First-principles data

Within PBEsol, L10 NiCu in P4/mmm (remark: doubtful) is found to have a density of states within about 0.2 eV of the Fermi level of 1.141 states/eV per atom. Within MACE-MPA-0 (machine-learned potential), Zn substituting for Ga in GaAlAsSb in Pmm2 (1 in 8) is found to have a substitution energy of 0.2 eV. BaSrSnTiO$_6$ in Pmmm, no. 47 was studied in PBEsol, where its mean distance from Sr to its 12 nearest neighbours equals 2.828 Å. Within PBE, a neutral V$_{N}$ center (site 8 of 8) in SnGe$_3$Si$_2$N$_8$ in Pm, no. 6 (calculated in a cell of 28 atoms) (remark: doubtful) is found to have a net spin moment of the cell of 0.458 μB and a largest spin moment on one atom of 0.041 μB. TaMn$_2$Al in Fm-3m, no. 225 was studied in PBEsol, where its net moment equals 0.5 μB/atom. TaVNb$_2$O$_{10}$ in Pm, no. 6 was studied in PBE, where its energy of mixing from TaNbO5 and VNbO5 in the Pmc21 structure equals 3.774 meV/atom. Co in Fm-3m was studied in WC, where its net moment equals 1.6 μB/atom. Experimentally, Co (Fm-3m) has a saturation moment per atom of 1.8 μB (fcc). GeSi$_3$ in P3m1, no. 156 was studied in PBE0@PBE, where its theoretical band gap equals 1.6 eV. TiGe$_2$O$_6$ in C2, no. 5 was studied in PBE (remark: doubtful), where its hole mass (harmonic mean over directions) equals 4.636 m_e. Hf$_3$Zr$_2$S$_{10}$ in C2/m, no. 12 was studied in r2SCAN+D3(BJ), where its volume equals 22 Å³/atom. Within PBE, Y10Ge3Si3 in P-62m is found to have a lattice constant a of 8.477 Å and a lattice constant c of 6.400 Å. Within PET-MAD-S 1.6+D3(BJ) (machine-learned potential), a neutral V$_{Se}$ center in a sheet of Mo$_3$Se$_2$S$_4$ (36-atom cell, chemical potentials of the pure elements) is found to have a defect formation energy of 2.4 eV. Within PBEsol, the (010) face of VW$_3$ in Cmmm, no. 65 (slab thickness = 11.1 Å) is found to have a density of states within about 0.2 eV of the Fermi level of 0.768 states/eV per atom. Within LDA, Ni$_3$AgAl$_4$ in Cmmm, no. 65 is found to have a density of states within about 0.4 eV of the Fermi level of 0.324 states/eV per atom. The (001) face of lautite (CuAsS) (slab thickness = 8.0 Å) was studied in LDA, where its density of states within about 0.2 eV of the Fermi level equals 0.541 states/eV per atom. Within HSE06@PBE, the (110) face of alpha-zinc(II) chloride (slab thickness = 10.3 Å) is found to have a theoretical band gap of 5.1 eV.